First-principles data

amorphous HfO$_2$ with 6.7 OH/nm², HfCl4 adsorbed on a full inhibitor layer of 1-hexyne (bound by BuCCH + OH* → C6H9* + H2O; 5.0 per nm²), less one molecule per cell,, in-plane cell area 1.19 nm² by transition-state theory on rev-vdW-DF2//r2SCAN+rVV10 (remark: not checked against measurements; it binds more strongly between the inhibitors; one patch of a glass that a learned potential made; rates may be too high at low temperature; with estimated vibrations) => Arrhenius E$_{des}$ for intact molecular desorption at 250 °C 0.40 eV, log10(k$_{des}$/s⁻¹) for molecular desorption at 150 °C 11.7, log10(k$_{des}$/s⁻¹) for molecular desorption at 250 °C 12.6
amorphous SiO$_2$ with 4.1 OH/nm², bis(ethylcyclopentadienyl)ruthenium adsorbed on a full inhibitor layer of (dimethylamino)dimethyl(octyl)silane (bound by SiMe2(nOct)(NMe2) + H* → SiC10H23* + C2H7N; 2.8 per nm²), less one molecule per cell,, in-plane cell area 1.45 nm² by transition-state theory on HSE06-D3(BJ)//r2SCAN+rVV10 (remark: not checked against measurements; a better pose may have been missed; one patch of a glass that a learned potential made; the reference layer relaxed to a lower form; the slab has a lower form; with estimated vibrations) => Arrhenius E$_{des}$ for intact molecular desorption at 250 °C 0.78 eV, log10(k$_{des}$/s⁻¹) for molecular desorption at 150 °C 8.9, log10(k$_{des}$/s⁻¹) for molecular desorption at 250 °C 10.7, log10(k$_{des}$/s⁻¹) for molecular desorption at 350 °C 11.9
Si(110), with one H on each top Si atom, MoOCl4 adsorbed, 1.25 nm² cell by transition-state theory on r2SCAN+rVV10 (remark: not checked against measurements; an electron probably moves on adsorption) => Arrhenius E$_{des}$ for intact molecular desorption at 250 °C 0.52 eV, log10 A (s⁻¹), molecular desorption, 250 °C 16.4, log10(k$_{des}$/s⁻¹) for molecular desorption at 150 °C 10.2, log10(k$_{des}$/s⁻¹) for molecular desorption at 250 °C 11.4, log10(k$_{des}$/s⁻¹) for molecular desorption at 350 °C 12.2, log10(k$_{des}$/s⁻¹) for molecular desorption at 450 °C 12.7
Mo(110), with half a layer of O in threefold hollows (2×1), tricarbonyl(trimethylenemethane)ruthenium adsorbed on a full inhibitor layer of (dimethylamino)trimethylsilane (bound by SiMe3(NMe2) → SiC3H9* + C2H6N*; 1.1 per nm²), less one molecule per cell,, 1.82 nm² cell by transition-state theory on optB88-vdW//r2SCAN+rVV10 (remark: not checked against measurements; with estimated vibrations) => Arrhenius E$_{des}$ for intact molecular desorption at 250 °C 0.73 eV, log10(k$_{des}$/s⁻¹) for molecular desorption at 150 °C 8.9, log10(k$_{des}$/s⁻¹) for molecular desorption at 250 °C 10.5, log10(k$_{des}$/s⁻¹) for molecular desorption at 350 °C 11.7